Simulation summary

## Ru(dmbd)(CO)3 adsorbed on Al/Ru-terminated RuAl(110), dmbd: 2,3-dimethylbutadiene
rev-vdW-DF2 results
remark: some starts fell apart, so it may be short-lived
length of the C–H bond in the adsorbed state: 1.17 Å
longest Ru-C bond length in the adsorbate: 2.42 Å
d_max(C-C) within the adsorbate: 1.52 Å
longest C-O bond length in the adsorbate: 1.25 Å